## otherwise hydrogen-terminated Si(110) surface, reaction SiH4(g) → SiH3* + H* (dissociative adsorption) at two top atoms that face each other across a trough (bare Si and bare Si), 1.25 nm² supercell
r2SCAN+rVV10 results
d(Si–Si) at the TS (bond formed): 2.98 Å
R(H-Si) in the transition-state geometry, new bond: 2.18 Å
d(Si–H) at the TS (bond cleaved): 1.57 Å
lower bound on the imaginary frequency of the transition state: 398 cm⁻¹